Simulation summary

compound	space group	system	functional	remark	result
ScPd2Ni	P4/mmm	-	HISS	doubtful: the run may have ended in a false, metastable or unconverged electronic or spin state	D(E) averaged from about 0.4 eV below to about 0.4 eV above EF 0.392 states/eV per atom; spin polarisation in the vicinity of the Fermi level -62.18 %; largest on-site spin moment 0.642 μ_B
(010)-oriented monoclinic ordered Rb0.5K0.5N2 surface	C2/m, #12	6.7 Å film	r2SCAN+SOC	-	E_vac − EF 1.19 eV
Sc3Hf	Pmmn	-	DFT (r2SCAN)	-	enthalpy of formation 0.03 eV atom⁻¹
(11-20)-oriented hexagonal intermetallic MgTi5 surface	P-6m2, #187	8.8 Å film	DFT (PBEsol)	-	E_vac − EF 3.40 eV
Ba7In3O2	P2/m	La substituting for Ba (site 3 of 4), 1 in 14	vdW-DF-C09	-	D(E) averaged from about 0.4 eV below to about 0.4 eV above EF 0.542 states/eV per atom
RuRh4	I4/m	-	SevenNet-0 (machine-learned potential)	-	cell volume per atom 14.2 Å3/atom
(0001)-oriented hexagonal intermetallic MgAg3Zn3 surface	P63/m, #176	9.0 Å film	DFT (r2SCAN)	-	calculated Eg 0.00 eV
(11-20)-oriented trigonal WTi2SiC4 surface	P3m1, #156	8.1 Å film	DFT-LDA	-	E_vac − EF 4.05 eV
(010)-oriented orthorhombic intermetallic NpPt surface	Cmcm, #63	10.3 Å film	DFT (PBEsol)	-	E_vac − EF 3.04 eV
rhombohedral nickel gallium germanide (Ni4Ga3Ge)	R3, #146	neutral point defect N_i, 32-atom cell, from the pure elements	PET-MAD-S 1.6 (machine-learned potential)	-	energy of formation 2.41 eV
Rh3Bi2S2	I213	Se substituting for S, 1 in 8	optB88-vdW	-	D(E) averaged from about 0.4 eV below to about 0.4 eV above EF 0.502 states/eV per atom
tetragonal magnesium nickel phosphide (MgNi2P2)	I4/mmm, #139	point defect Cu_Ni, 1 in 10	DFT (PBEsol)	-	D(E) averaged from about 0.4 eV below to about 0.4 eV above EF 0.388 states/eV per atom
cubic ordered Mg0.75Hg0.25Te	P-43m, #215	-	mBEEF	-	cell volume per atom 34.0 Å3/atom
monoclinic intermetallic LaAg4Zn8	C2/m, #12	neutral point defect Zn_i, 26-atom cell, from the pure elements	DFT (r2SCAN)	-	energy of formation -0.87 eV
monoclinic intermetallic Rh2In5	C2/m, #12	neutral point defect V_In (14-fold site), 28-atom cell	r2SCAN+D3(BJ)-ATM	-	D(E) averaged from about 0.4 eV below to about 0.4 eV above EF 0.321 states/eV per atom
(001)-oriented B19 WIr surface	-	4.8 Å film	DFT (PBEsol)	-	E_vac − EF 5.22 eV